First-principles data

PBE0 run on triclinic Ba7Ca8O32Zn (P1) finished: calculated minimum vertical gap between the valence and conduction bands = 5.72 eV, D_calc = 4.41 g/cm3, formation energy ΔEcp relative to the most competing phases = 79 meV/atom
band alignment in G0W0 (on r2SCAN's bands) run on orthorhombic AlGa2N3 (Imm2), (010) face finished: ionization energy (G0W0) = 7.34 eV, G0W0 electron affinity of the most stable surface = 3.11 eV
r²SCAN run on orthorhombic Ba3O10Ta3 (Cmmm) finished: atomic volume = 15.4 Å³/atom
r²SCAN run on Ac2Pd6Si (P-3m1) finished: atomic volume = 19.7 Å³/atom
r²SCAN run on orthorhombic Ga2Ni5P (Cmmm) finished: net magnetization = 0.00 μB per atom
HSE run on tetragonal Na5O17Si4Y4 (I-4) finished: calculated minimum vertical gap between the valence and conduction bands = 2.77 eV
r²SCAN run on orthorhombic O4SSiSr3 (Pnma) finished: ΔHf = -2.95 eV atom⁻¹
r2SCAN+U run on monoclinic Mo2O4Zn (C2/m) finished: elastic shear modulus = 33 GPa, elastic modulus = 88 GPa
r²SCAN run on cubic Lu3O6Y (Ia-3) finished: ΔHf = -3.85 eV atom⁻¹
r²SCAN run on orthorhombic CuInLiNi (Pmmm) finished: atomic volume = 13.6 Å³/atom
r2SCAN+rVV10 run on Ba2C3 (C2/m) finished: atomic volume = 20.4 Å³/atom
r²SCAN run on triclinic Li2O9Si4 (P-1) finished: atomic volume = 12.3 Å³/atom
r2SCAN+rVV10 run on hexagonal BaGaOSb (P63mc) finished: net magnetization = 0.00 μB per atom
HSE run on orthorhombic CaO5Zn4 (Cmc21) finished: atomic volume = 12.8 Å³/atom
GGA-PBEsol run on K2SO4 (Pnma) finished: elastic shear modulus = 15 GPa, elastic modulus = 40 GPa [lab value: shear modulus 17.4 GPa, Young's modulus 44.1 GPa]
r²SCAN run on Ag3Ga2O6 (C2/m) finished: ΔHf = -0.92 eV atom⁻¹